Calculated properties

When F-adsorbed NiAl(110) (θ = 17.3 F/nm², initially adsorbate-free surface) (in-plane supercell area: 0.92 nm2) is calculated with r2SCAN+rVV10 (remark: a rebuilt layer, which a real surface needn't reach; this method missed its lab check on level shifts), the Δφ vs. the unmodified surface is 0.80 eV.